Computed values

a-In–Ga–Zn–O with cation ratio In:Ga:Zn = 4:1:1, In atom (bonded to 4 O at 2.03 to 2.10 Å), quenched structure 7, no defects by r²SCAN (remark: such values missed their lab check, which had only other elements; a learned potential made the glass) => C_Q(¹¹⁵In) 201 MHz, asymmetry parameter η of the electric field gradient tensor 0.64
amorphous oxide of In and Ga in the atomic ratio 2:1, In atom (with a share of the trapped electrons; neighbours O at 2.07, 2.17, 2.21 and 2.59 Å; nearest metal In at 2.76 Å; 4.67 Å from the defect) at interstitial H (charge -1; as a hydroxyl; nearest metals Ga at 2.5 Å, In at 2.5 Å, In at 2.9 Å, In at 2.9 Å and Ga at 2.9 Å) by HSE06 on r2SCAN geometries (remark: such values missed their lab check, which had only other elements; a learned potential made the glass; metals trap two of the electrons, and in HSE06 such forms are almost never as stable as charge +1; includes a lasting rearrangement of the glass) => C_Q(¹¹⁵In) -392 MHz, asymmetry parameter η of the electric field gradient tensor 0.59
amorphous oxide of In and Ga in the atomic ratio 1:2, In atom (neighbours O at 2.06, 2.18, 2.20, 2.20 and 2.31 Å; nearest metal Ga at 2.99 Å; 3.96 Å from the defect) at an O vacancy (charge +2; the missing O was bonded to 3 In and 1 Ga; nearest metals In at 2.3 Å, In at 2.3 Å, Ga at 2.5 Å, In at 2.9 Å and Ga at 3.6 Å) by r²SCAN (remark: such values missed their lab check, which had only other elements; a learned potential made the glass; includes a lasting rearrangement of the glass) => C_Q(¹¹⁵In) -260 MHz, asymmetry parameter η of the electric field gradient tensor 0.40
a-In–Ga–Zn–O with cation ratio In:Ga:Zn = 1:2:1, In atom (bonded to 5 O at 2.04 to 2.35 Å), quenched structure 5, no defects by r²SCAN (remark: such values missed their lab check, which had only other elements; a learned potential made the glass) => C_Q(¹¹⁵In) 368 MHz, asymmetry parameter η of the electric field gradient tensor 0.26